First-principles data

At the r2SCAN+rVV10 level, In3SnBr5 (P212121) shows a mean Bader basin volume V_Bader of In of 28.5 Å³, a mean Bader basin volume V_Bader of Sn of 24.2 Å³ and a mean Bader basin volume V_Bader of Br of 34.7 Å³.
At the r2SCAN level, HoIrIn (P6̄2m) shows a mean Bader basin volume V_Bader of Ho of 16.0 Å³, a mean Bader basin volume V_Bader of Ir of 27.0 Å³ and a mean Bader basin volume V_Bader of In of 19.8 Å³.
According to r2SCAN, LaFeC₂ (Cc) has a mean Bader basin volume V_Bader of La of 19.6 Å³, a mean Bader basin volume V_Bader of Fe of 13.2 Å³ and a mean Bader basin volume V_Bader of C of 11.5 Å³.
According to r2SCAN+rVV10, Rb₂LiPdBr₆ (R3̄m) has a mean Bader basin volume V_Bader of Rb of 28.5 Å³, a mean Bader basin volume V_Bader of Li of 3.7 Å³, a mean Bader basin volume V_Bader of Pd of 15.1 Å³ and a mean Bader basin volume V_Bader of Br of 35.2 Å³.
At the r2SCAN level, K₂MgBe₂Se₄ (C2/m) shows a mean Bader basin volume V_Bader of K of 21.3 Å³, a mean Bader basin volume V_Bader of Mg of 6.1 Å³, a mean Bader basin volume V_Bader of Be of 2.5 Å³ and a mean Bader basin volume V_Bader of Se of 37.9 Å³.
At the r2SCAN level, CaTiTeO₆ (P3̄1c) shows a mean Bader basin volume V_Bader of Ca of 12.4 Å³, a mean Bader basin volume V_Bader of Ti of 6.8 Å³, a mean Bader basin volume V_Bader of Te of 8.4 Å³ and a mean Bader basin volume V_Bader of O of 14.6 Å³.
According to r2SCAN+rVV10, K₂Sc₂Sb₂O (I4/mmm) has a mean Bader basin volume V_Bader of K of 22.5 Å³, a mean Bader basin volume V_Bader of Sc of 11.3 Å³, a mean Bader basin volume V_Bader of Sb of 48.2 Å³ and a mean Bader basin volume V_Bader of O of 15.7 Å³.
According to r2SCAN, LaAg₂Sn₂ (P4/nmm) has a mean Bader basin volume V_Bader of La of 25.2 Å³, a mean Bader basin volume V_Bader of Ag of 22.7 Å³ and a mean Bader basin volume V_Bader of Sn of 26.3 Å³.
According to r2SCAN, Ti₆NiRh₅ (Immm) has a mean Bader basin volume V_Bader of Ti of 9.7 Å³, a mean Bader basin volume V_Bader of Ni of 15.5 Å³ and a mean Bader basin volume V_Bader of Rh of 20.1 Å³.
According to r2SCAN, VPd₅ (Cmmm) has a mean Bader basin volume V_Bader of V of 9.9 Å³ and a mean Bader basin volume V_Bader of Pd of 15.6 Å³.
According to r2SCAN+rVV10, Na₂TlOsBr₈ (P2/m) has a mean Bader basin volume V_Bader of Na of 9.3 Å³, a mean Bader basin volume V_Bader of Tl of 22.2 Å³, a mean Bader basin volume V_Bader of Os of 16.0 Å³ and a mean Bader basin volume V_Bader of Br of 35.5 Å³.
At the r2SCAN+rVV10 level, Rb₂BaCdAs₂ (Pmc2₁) shows a mean Bader basin volume V_Bader of Rb of 28.5 Å³, a mean Bader basin volume V_Bader of Ba of 28.3 Å³, a mean Bader basin volume V_Bader of Cd of 25.3 Å³ and a mean Bader basin volume V_Bader of As of 40.1 Å³.
At the r2SCAN level, Ni21Ga2B6 (Fm-3m) shows a mean Bader basin volume V_Bader of Ni of 10.1 Å³, a mean Bader basin volume V_Bader of Ga of 11.8 Å³ and a mean Bader basin volume V_Bader of B of 7.0 Å³.
At the r2SCAN level, Sr₃Ni₄Ir₂As₆ (Immm) shows a mean Bader basin volume V_Bader of Sr of 18.8 Å³, a mean Bader basin volume V_Bader of Ni of 13.3 Å³, a mean Bader basin volume V_Bader of Ir of 21.8 Å³ and a mean Bader basin volume V_Bader of As of 22.2 Å³.
At the r2SCAN+rVV10 level, C26H20N6O12 (P-1) shows a mean Bader basin volume V_Bader of C of 9.2 Å³, a mean Bader basin volume V_Bader of H of 5.6 Å³, a mean Bader basin volume V_Bader of O of 16.6 Å³ and a mean Bader basin volume V_Bader of N of 9.2 Å³.
According to r2SCAN, Y₂SnSi (Amm2) has a mean Bader basin volume V_Bader of Y of 17.5 Å³, a mean Bader basin volume V_Bader of Sn of 33.4 Å³ and a mean Bader basin volume V_Bader of Si of 30.3 Å³.
At the r2SCAN level, Ag₄Au₃Ga (Immm) shows a mean Bader basin volume V_Bader of Ag of 16.5 Å³, a mean Bader basin volume V_Bader of Au of 19.3 Å³ and a mean Bader basin volume V_Bader of Ga of 14.2 Å³.
According to r2SCAN, ThPt2Ge2 (P4/nmm) has a mean Bader basin volume V_Bader of Th of 21.9 Å³, a mean Bader basin volume V_Bader of Pt of 21.9 Å³ and a mean Bader basin volume V_Bader of Ge of 14.8 Å³.
According to r2SCAN+rVV10, PaTl₂Po₃ (C2/m) has a mean Bader basin volume V_Bader of Pa of 25.2 Å³, a mean Bader basin volume V_Bader of Tl of 32.9 Å³ and a mean Bader basin volume V_Bader of Po of 45.1 Å³.
At the r2SCAN+rVV10 level, orthorhombic stannous selenide (Pnma) shows a mean Bader basin volume V_Bader of Sn of 24.2 Å³ and a mean Bader basin volume V_Bader of Se of 30.1 Å³.
At the r2SCAN level, Ba₄Ag (Fdd2) shows a mean Bader basin volume V_Bader of Ba of 59.3 Å³ and a mean Bader basin volume V_Bader of Ag of 55.7 Å³.
At the r2SCAN level, K2NaBO3 (C2) shows a mean Bader basin volume V_Bader of K of 20.1 Å³, a mean Bader basin volume V_Bader of Na of 8.8 Å³, a mean Bader basin volume V_Bader of B of 1.8 Å³ and a mean Bader basin volume V_Bader of O of 19.0 Å³.
At the r2SCAN level, AgZnIn₄ (P4/mmm) shows a mean Bader basin volume V_Bader of Ag of 22.5 Å³, a mean Bader basin volume V_Bader of Zn of 18.6 Å³ and a mean Bader basin volume V_Bader of In of 25.2 Å³.
According to r2SCAN, Sr3CaBi2O9 (P-1) has a mean Bader basin volume V_Bader of Sr of 17.2 Å³, a mean Bader basin volume V_Bader of Ca of 11.1 Å³, a mean Bader basin volume V_Bader of Bi of 12.6 Å³ and a mean Bader basin volume V_Bader of O of 15.0 Å³.